diamond (carbon), H$_{i}$-Al$_{C}$, net spin moment: 1 μB for charge -1, 0 μB for charge -2
functional: HISS
remark: the pair isn't bound at some charges; such values missed their lab check
E$_{rel}$ (q = -1, from the q = -2 geometry): 0.22 eV
electron–phonon coupling strength (Huang–Rhys factor) in charge state -1, from the geometry of charge state -2: 2.7
effective phonon frequency ħΩ for charge state -1 in the -1/-2 configuration coordinate diagram: 84 meV
E$_{rel}$ (q = -2, from the q = -1 geometry): 0.27 eV
electron–phonon coupling strength (Huang–Rhys factor) in charge state -2, from the geometry of charge state -1: 3.2
effective phonon frequency ħΩ for charge state -2 in the -1/-2 configuration coordinate diagram: 84 meV

wurtzite zinc monoxide, Ir$_{Zn}$ center, net spin moment: 2 μB for charge +1, 3 μB for charge 0
functional: HISS
remark: a lower electronic state was found; such values missed their lab check
E$_{rel}$ (q = +1, from the q = 0 geometry): 1.68 eV

rutile tin(IV) oxide, P$_{O}$ center, net spin moment: 1 μB for charge +4, 0 μB for charge +3
functional: DFT-HSE06
remark: it has rearranged away from the named sites; one charge is never the lowest (negative U); the same atoms are lower as another defect; an unsure charge correction; from an extrapolated curve; such values missed their lab check
E$_{rel}$ (q = +3, from the q = +4 geometry): 0.39 eV
electron–phonon coupling strength (Huang–Rhys factor) in charge state +3, from the geometry of charge state +4: 8.2

α-aluminum(III) oxide, As$_{O}$ center, net spin moment: 1 μB for charge +2, 0 μB for charge +1
functional: DFT-r2SCAN
remark: one charge is never the lowest (negative U); such values missed their lab check
E$_{rel}$ (q = +2, from the q = +1 geometry): 1.29 eV
electron–phonon coupling strength (Huang–Rhys factor) in charge state +2, from the geometry of charge state +1: 26
effective phonon frequency ħΩ for charge state +2 in the +2/+1 configuration coordinate diagram: 39 meV
E$_{rel}$ (q = +1, from the q = +2 geometry): 1.42 eV
electron–phonon coupling strength (Huang–Rhys factor) in charge state +1, from the geometry of charge state +2: 30
effective phonon frequency ħΩ for charge state +1 in the +2/+1 configuration coordinate diagram: 39 meV